Simulation summary

amorphous InGaZnO4 (cooled at 270 K/ps), In atom (bonded to 5 O; 3.79 Å from the defect) at interstitial H (charge -1; as a hydroxyl; nearest metals Ga at 2.5 Å, Zn at 2.6 Å, Ga at 2.6 Å, In at 2.8 Å and Ga at 3.0 Å); DFT-r2SCAN (remark: such values missed their lab check, which had only other elements; a learned potential made the glass; metals trap two of the electrons, and in HSE06 such forms are almost never as stable as charge +1; includes a lasting rearrangement of the glass); ¹¹⁵In quadrupolar coupling constant C_Q 392 MHz; asymmetry parameter of the nuclear quadrupole interaction 0.70
RhAl (CsCl prototype), Σ3 (112)[1-10] symmetric tilt grain boundary, S on Rh site, solute replacing Rh at 1.4 Å from the GB plane, coverage of 1 atom per 0.87 nm²; DFT-r2SCAN (remark: not checked against measurements); E_seg relative to a substitutional site in bulk RhAl (negative if bound) -1.56 eV
L12 Ag3Mg, orientation-averaged, single crystal, diffuse surface scattering (p = 0); r²SCAN + a Boltzmann size-effect model (remark: not checked against measurements; its bulk resistivity comes from a calculation that missed its lab check); electrical resistivity at T = 295 K for a square cross-section interconnect line with 5 nm width 20.1 μΩ·cm; electrical resistivity at T = 295 K for a square cross-section interconnect line with 10 nm width 11.6 μΩ·cm; electrical resistivity at T = 295 K for a square cross-section interconnect line with 20 nm width 7.22 μΩ·cm; electrical resistivity at T = 295 K for a square cross-section interconnect line with 50 nm width 4.60 μΩ·cm
monoclinic HfO2 (space group P2_1/c, monoclinic), Fe_{i} defect; DD-RSH-CAM; d_min(Fe–O), q = +4 1.78 Å; d_min(Fe–O), q = +3 1.81 Å; d_min(Fe–O), q = +2 1.95 Å; d_min(Fe–O), q = +1 1.99 Å; d_min(Fe–O), q = 0 1.97 Å; d_min(Fe–O), q = -2 1.99 Å
beta-Ga2O3 (space group C2/m), P on O's site, threefold (two tetrahedral Ga neighbors) O site, charge +1, P relaxed off the site, no free-carrier scattering, 1e20 defects/cm³; PBEsol (partly with r²SCAN force constants) + T-matrix and Boltzmann transport (remark: the same calculation in r2SCAN missed its lab check on dopants that give free carriers; the defect's scattering is probably a little low; the longest shear waves are probably too slow); mode-averaged phonon-defect scattering rate at ν = 1 THz 0.43 ns⁻¹
amorphous Al2O3 with 7.2 OH per nm², reaction Mo(CO)6 → Mo(CO)5* + CO at a full inhibitor layer of aniline (bound by aniline + OH* → C6H6N* + H2O; 4.5 per nm²), less one molecule per cell,, 1.11 nm² cell, gas at 10 Pa; transition-state theory on r²SCAN+rVV10 (remark: not checked against measurements; no saddle was found; one patch of a glass that a learned potential made; the products lie above the transition state; the slab has a lower form; with estimated vibrations); lg(r_net / s⁻¹) per site, competing pathways excluded, T = 150 °C -23.1; lg(r_net / s⁻¹) per site, competing pathways excluded, T = 250 °C -18.7; lg(r_net / s⁻¹) per site, competing pathways excluded, T = 350 °C -15.6
the gas-phase ligand exchange Pt(CH3)2(cod) + AlH3 → PtH(CH3)(cod) + AlH2(CH3), cod: 1,5-cyclooctadiene; PBE0-D3(BJ)//ωB97X-D3(BJ) (remark: not checked against measurements; one step's saddle wasn't found in DFT); 298 K enthalpy of the transition structure for elementary step 1 of 2 on the singlet PES relative to infinitely separated reactants -61.5 kJ/mol
TaCl* + H* → Ta* + HCl* on an Al-terminated Al3Ta(110) slab; harmonic transition-state theory on optB88-vdW//rev-vdW-DF2 (remark: the same calculation in rev-vdW-DF2 missed its lab check on barriers; a lower minimum lies just before the saddle); 200 °C forward rate constant per site at unit coverages, log10(k/s⁻¹) -9.3; 300 °C forward rate constant per site at unit coverages, log10(k/s⁻¹) -5.4; 400 °C forward rate constant per site at unit coverages, log10(k/s⁻¹) -2.6
bare, unpassivated (-111) surface of the monoclinic polymorph of ZrO2, surface O atom (bonded to 2 Zr, and to Si of the adsorbate; 0.2 Å above the adsorbate-free surface's top heavy atom) beside reacted SiMe3(NHSiMe3) (split into C3H9Si (on O) and C3H10NSi (on Zr)), surface coverage 0.75 nm⁻²; PBEsol ΔSCF on r²SCAN+rVV10 geometries (remark: its lab check passed, but had no case like this; other products may be lower); O 1s binding energy (referenced to the vacuum level of the adsorbate-free surface, calibrated to one measured line) 535.92 eV; O 1s core-level shift with respect to the substrate line 0.58 eV
gas-phase reaction BBr3 + H2O → BBr2(OH) + HBr; PBE0-D3(BJ); absolute value of the TS imaginary frequency 1012 cm-1; d(O-H) of the breaking bond in the transition state 1.230 Å; d(B-Br) of the breaking bond in the transition state 2.483 Å; forming Br-H bond length in the transition state 1.679 Å; forming B-O bond length in the transition state 1.469 Å
oxygen vacancy in amorphous indium–gallium oxide (In:Ga atomic ratio 2:1), mean over samples; HSE06 + transition-state theory with r²SCAN prefactors (remark: a learned potential made the glass; not checked against measurements); activation energy of diffusion for the defect in the +2 charge state, 100–400 °C 1.31 eV
gaseous CuCl(OH)⁻, singlet, anion of: chloro(hydroxo)copper; ωB97X-D3(BJ); Cu–Cl distance 2.150 Å; Cu–O distance 1.844 Å; Cl–Cu–O angle 178 °
RhLaGe3 (space group I4mm, tetragonal), relaxed using the r2SCAN functional; r²SCAN+SOC + Boltzmann transport with a constant mean free path (remark: not checked against measurements); three-axis average of the transverse orbital MR at a field-mean free path product of 100 T nm 1.2 %; three-axis average of the transverse orbital MR at a field-mean free path product of 1000 T nm 34 %; orbital LMR at B × MFP = 100 T nm (mean of three axes) 0.59 %; orbital LMR at B × MFP = 1000 T nm (mean of three axes) 13 %
Cu2O (space group Pn-3m), Hf on Cu's site; DFT-HSE06 (remark: spin-orbit coupling matters here, and is left out; less sure for a partly filled d or f shell); charge-state transition level (3+/1+) referenced to the VBM 0.62 eV; charge-state transition level (3+/1+) under the CBM 1.41 eV
the aqueous cleavage of the Si-H bond of Si(SiH3)(PH2)(OH)-H (a cluster model of silicon with phosphorus) by water, 3 further explicit waters, in pure water, associative path; ωB97M-V/SMD//B3LYP-D4 (remark: this method missed its lab check); gas-phase electronic energy term in the Gibbs free energy barrier ΔG‡ at 25 °C 60.8 kJ/mol; ΔΔG‡_solv (continuum model, 25 °C) 0.1 kJ/mol; zero-point vibrational energy (ZPVE) contribution to the Gibbs energy of activation at 25 °C -5.2 kJ/mol; thermal contribution to the activation enthalpy (excluding zero-point energy) at 25 °C -2.5 kJ/mol; activation entropy term −TΔS‡ at 25 °C 48.4 kJ/mol
gas-phase reaction Mg(OiPr)2 → Mg(OiPr) + OiPr; a collision-limit estimate on PBE0-D3(BJ) (remark: not checked against measurements); maximum possible log10 k∞ at 200 °C, k∞ in s⁻¹ -22.1; maximum possible log10 k∞ at 300 °C, k∞ in s⁻¹ -14.9; maximum possible log10 k∞ at 400 °C, k∞ in s⁻¹ -9.8
amorphous multicomponent oxide with In, Ga and Zn cations in a mole ratio of 3:1:2, Zn atom (bonded to 4 O; 2.26 Å from the defect) at interstitial H (charge +1; as a hydroxyl; nearest metals Zn at 2.3 Å, Zn at 2.5 Å, Zn at 2.5 Å, In at 2.6 Å and In at 2.7 Å); LAK on r²SCAN geometries (remark: such values missed their lab check; a learned potential made the glass; the sign means little, as η is near 1); ⁶⁷Zn quadrupole coupling constant (C_Q) -21.1 MHz
InAs (F-43m) with Ge on 6.25% of the In sites (1.1×10²¹ cm⁻³), periodic array of neutral dopants, at the undoped r2SCAN+rVV10 lattice, no spin-orbit coupling; LAK on r²SCAN geometries (remark: the same calculation in HSE06 missed its lab check); theoretical doped-minus-undoped band gap difference using the host-like band edges -0.230 eV
reaction InH2(NH3)(g) + e⁻ → InH2⁻(g) + NH3⁺(g) + e⁻; ωB97M-V//ωB97X-D3(BJ) (remark: not checked against measurements); thermodynamic threshold energy at 0 K 9.34 eV
gas-phase reaction P(NMe2)3 → PH(NMe2)2 + MeN=CH2; transition-state theory on r²SCAN-D4//PBE0-D3(BJ) (remark: not checked against measurements); log10 of the HPL rate constant k∞ in s⁻¹ at 200 °C -13.4; log10 of the HPL rate constant k∞ in s⁻¹ at 300 °C -8.6; log10 of the HPL rate constant k∞ in s⁻¹ at 400 °C -5.3
defect complex of an O vacancy and 2 N substituted for 2 adjoining O in the vicinity of the a-SiO2–a-InGaZnO4 interface (structural model 2), 0.5 Å into the a-InGaZnO4 from interface 2; DFT-HSE06 (remark: one site in one model; the defect moves or rebonds away from this site); M_tot (spin) for charge state +3 1 Bohr magnetons; Hirshfeld spin population of the most spin-polarized atom, N, charge state +3 0.55 Bohr magnetons
monoclinic (P21/c) Hf0.5Zr0.5O2 with Mn on 3.12% of the cation sites and compensating vacancies on 1.56% of the O sites, stress-free, one quasi-random Zr16Hf15MnO63 cell; DFT-PBEsol; mean static relative permittivity at constant strain 19.3; ε_min^S (static, smallest principal value) 16.2; intermediate principal low-frequency dielectric constant at constant strain, ionic plus electronic 20.1; maximum principal value of the clamped static dielectric tensor (constant strain) 21.7
adsorbed CH3Cl on the Si-terminated (011) facet of IrSi (axes chosen so that b < a < c); optB88-vdW//rev-vdW-DF2 (remark: the same calculation in rev-vdW-DF2 missed its lab check on binding energies); free energy of adsorption with harmonic vibrational contributions at 200 °C and 10 Pa 0.58 eV; free energy of adsorption with harmonic vibrational contributions at 300 °C and 10 Pa 0.79 eV; free energy of adsorption with harmonic vibrational contributions at 400 °C and 10 Pa 0.99 eV
h-BN (space group P63/mmc), Bi on B's site; r²SCAN+rVV10 with HSE06 band edges; ZPL for capture of a valence-band hole (initial charge state -2) 4.73 eV; reorganization energy for hole capture by the q = -2 defect 0.74 eV; average phonon energy ⟨ħω⟩ for hole trapping at a defect of charge -2 80 meV; Huang–Rhys factor S (lower bound, hole capture, q = -2) 9.2; classical energy barrier for hole capture by multiphonon emission at charge -2 5.42 eV; PL FWHM (300 K, hole capture, initial charge -2) 0.60 eV